Computed values

wurtzite GaN [P63mc, #186], nearest-neighbor Si_Ga–Zn_Ga pair, defect charge of 0; r²SCAN; N Bader charge (one atom, 1.1 Å from the defect center): -1.88 e; mean QTAIM charge q(N) of 2 atoms 2.4 Å from the centre of the defect: -1.85 e; mean QTAIM charge q(N) of 2 atoms 2.6 Å from the centre of the defect: -1.60 e; mean QTAIM charge q(Ga) of 4 atoms 2.7 Å from the centre of the defect: 1.62 e; N Bader charge (one atom, 3.2 Å from the defect center): -1.85 e; N Bader charge (one atom, 3.4 Å from the defect center): -1.60 e
bare Co(0001), reaction BCl3 → BCl2* + Cl* (dissociative adsorption), 0.84 nm² cell; RPBE//r²SCAN+rVV10 (remark: not checked against measurements); ΔE_ads before reaction (negative if bound): 0.06 eV; energy of reaction, from isolated reactants to product: -0.40 eV